{"formula": "monoclinic GeS2Sn", "sg": "Cm", "xc": "MACE-MPA-0 (machine-learned potential)", "E_f [eV/atom]": -0.3}
{"formula": "hexagonal AgCo", "sg": "P6_3/mmc", "xc": "LAK", "remark": "doubtful: it includes the strain energy of another functional's geometry", "E_f [eV/atom]": 0.5}
{"formula": "zinc-blende GeSi", "sg": "F-43m", "xc": "r2SCAN meta-GGA", "remark": "doubtful: it includes the strain energy of another functional's geometry", "E_f [eV/atom]": 0.0}
{"formula": "K2TaNbO6", "sg": "R3m", "xc": "DFT-LDA", "remark": "doubtful: it includes the strain energy of another functional's geometry", "E_f [eV/atom]": -3.0}
{"formula": "tetragonal Al2BaO6Sn", "sg": "I-42m", "xc": "SevenNet-0 (machine-learned potential)", "E_f [eV/atom]": -2.4}
{"formula": "orthorhombic Mo2Si4TaZr", "sg": "Pmm2", "xc": "DFT (PBE)", "E_f [eV/atom]": -0.2}
{"formula": "orthorhombic Mo2TaTe8Ti", "sg": "Pmm2", "xc": "rVV10", "E_f [eV/atom]": -0.3}
{"formula": "TaTi2C2N", "sg": "P-3m1", "xc": "DFT (PBEsol)", "E_f [eV/atom]": -1.2}